{"compound": "[La(SO4)(OH)(H2O)6] in water", "system": "dodecahedral, singlet, ligand bound by 1 sulfuryl O; ligand, in any protonation state: sulfate", "method": "B3LYP-D4/C-PCM with 12 explicit outer waters", "mean La–O_sulfuryl distance [Å]": 2.522, "mean La–OH bond distance [Å]": 2.455, "d_avg(La–OH₂) [Å]": 2.680, "number of hydrogen bonds donated to outer-sphere water molecules": 10, "number of hydrogen bonds accepted from outer-sphere water molecules": 11}